Ta3Ru (space group P4/nmm) / r²SCAN / bulk modulus: 241 GPa
RbLa4InTe4 (space group P2/m) / r2SCAN+rVV10 / bulk modulus: 40 GPa
CaZn3Al2 (space group P6/mmm) / r²SCAN / bulk modulus: 67 GPa
Os2VGe (space group Fm-3m) / r2SCAN+rVV10 / bulk modulus: 299 GPa
MgGa2Te4 (space group I-4) / r²SCAN / bulk modulus: 30 GPa
CsTiCl3 (space group Pm-3m) / r2SCAN+U / bulk modulus: 34 GPa
Ir4Be3Zn2 (space group I4/mmm) / r²SCAN / bulk modulus: 209 GPa
WPd2 (space group Immm) / r²SCAN / bulk modulus: 262 GPa
NaSc2Mg2B6 (space group P-6m2) / r2SCAN+rVV10 / bulk modulus: 94 GPa
Lu5Bi3S12 (space group C2) / r2SCAN+rVV10 / bulk modulus: 50 GPa
CsRbIn2Sb2Te2 (space group P-1) / r2SCAN+rVV10 / bulk modulus: 17 GPa
Ru2PtGa4 (space group I4/mmm) / r²SCAN / bulk modulus: 197 GPa
K16Cd8OTe15 (space group P-1) / r2SCAN+rVV10 / bulk modulus: 19 GPa
SnP2N4 (space group Cmm2) / r2SCAN+rVV10 / bulk modulus: 83 GPa
CaMgSbCl (space group R-3m) / r2SCAN+rVV10 / bulk modulus: 45 GPa
Cs2PtTe2S (space group P-1) / r²SCAN / bulk modulus: 18 GPa
La15AgCu16O48 (space group Cm) / r2SCAN+U / bulk modulus: 152 GPa
Sc3Sb2Se (space group Immm) / r²SCAN / bulk modulus: 74 GPa
orthorhombic perovskite NdGaO3 / r²SCAN / bulk modulus: 187 GPa; vs experimental value: bulk modulus 177 GPa (GdFeO3-type perovskite, isothermal, from high-pressure compression)
Hf3Ti3C2N3 (space group Cm) / GGA-PBEsol / bulk modulus: 225 GPa
NaSi6N4 (space group P1) / r²SCAN / bulk modulus: 141 GPa
Li3Co2Mn3O8 (space group Fmm2) / r2SCAN+U / bulk modulus: 138 GPa
Na3SbTe3 (space group P2_13) / r2SCAN+rVV10 / bulk modulus: 18 GPa
BaRu2Al9 (space group P6/mmm) / r²SCAN / bulk modulus: 84 GPa
Y4GaTe3 (space group P2/c) / GGA-PBEsol / bulk modulus: 63 GPa
Sm6WMo5O18 (space group P2_1) / r2SCAN+U / bulk modulus: 188 GPa
Mg7MnGa8Al8O32 (space group C2) / r²SCAN / bulk modulus: 205 GPa
Ba6IrO8 (space group Fm-3m) / r²SCAN / bulk modulus: 82 GPa
paraelectric LiNbO3 / r²SCAN / bulk modulus: 159 GPa; vs experimental value: LiNbO3 (R3c): bulk modulus 112 GPa
HfTa2B2C2 (space group P-6m2) / GGA-PBEsol / bulk modulus: 305 GPa
GeO2 (space group C2/m) / r²SCAN / bulk modulus: 84 GPa; vs experimental value: GeO2 (amorphous): bulk modulus 23 GPa
Ni3GaSb (space group P-6m2) / r²SCAN / bulk modulus: 159 GPa